Computed values

r²SCAN predicts that GaAl2AsSb2(010) [Imm2] (d_slab = 6.4 Å) has an average distance from each atom to its closest neighbor of 2.544 Å, a height difference between the highest and lowest nuclei in the film of 4.770 Å and a closest atom–atom distance of 2.467 Å.
rev-vdW-DF2 gives cadmium metagermanate(11-20) [R-3c] (d_slab = 10.6 Å) (remark: doubtful: the cells may differ in a second way, such as a distortion that only some of them made, so their differences needn't come from the stated change) an IP of 6.4 eV.
GGA-PBEsol gives a (10-10) film of TaMoN2 (roughly 7 angstroms thick) a DOS near E_F (about ±0.2 eV) of 0.443 states/eV per atom.
GGA-PBEsol gives a (11-20) film of InGaNAs (thickness t ≈ 7 Å (ordered-cell indices)) an IP of 4.5 eV.
GGA-PBE predicts that a neutral zinc-site vacancy (V_Zn) in ilmenite-type zinc metastannate (40-atom simulation cell) has a net μ_spin per cell of 2.001 μ_B and a max. atomic spin moment m_s of 0.157 μ_B.
revPBE predicts that the (0001) surface of Sc2O3 [R-3c] (9.4 Å film) has an IP of 7.9 eV.
r²SCAN+D3(BJ) gives ordered ZnSe0.5S0.25Te0.25 [Pm] a G_Hill of 30.49 GPa, an aggregate Young's modulus Y (VRH) of 79.33 GPa, a max. Γ phonon freq. (computed cell) of 299.0 cm⁻¹, a mixing energy relative to Zn4Se3Te and Zn4S3Te in the Amm2 structure of 3.303 meV per atom, a Poisson's ratio (Voigt–Reuss–Hill average) of 0.301 and an aggregate compressional wave velocity V_P of 4.500 km/s.
PET-OMat-S (machine-learned potential) predicts that ordered Mg3SbP0.5As0.5 [C2/m] has a G_Hill of 23.36 GPa, an aggregate Young's modulus Y (VRH) of 59.46 GPa and a max. Γ phonon freq. (computed cell) of 324.0 cm⁻¹.